formula, symmetry, system, theory, remark, formation energy E_f [eV]
GeSi5, P2/c, "neutral germanium antisite on the silicon site (GeSi) (site 1 of 3), supercell size: 48 atoms, chemical potential limit: Ge-rich", r2SCAN meta-GGA, -, 0.03
In7GaSe6S2, P1, "neutral In vacancy (site 4 of 7), 32-atom cell, from the pure elements", r²SCAN+rVV10, doubtful: it includes the strain energy of another functional's geometry, 2.64